{"formula": "a-HfO2 (6.7 OH/nm²)", "case": "surface O atom (bonded to 3 Hf, and to Hf of the adsorbate; 2.6 Å below the adsorbate-free surface's top heavy atom) beside the adsorbed product of the step O-H* + O-Hf(NEtMe)3* → (O)2Hf(NEtMe)2* + HNEtMe (earlier: Hf(NEtMe)4 binds at O-H and loses NEtMe as HNEtMe), adsorption density 0.84 nm⁻²", "xc": "r2SCAN+rVV10", "remark": "one small patch, and a learned potential made the glass; the product may have lower forms", "minimum bond distance r_min(O–Hf) [Å]": 2.01, "largest bond length d(O–Hf) [Å]": 2.24, "length of the O-Hf bond to the adsorbed species [Å]": 2.21}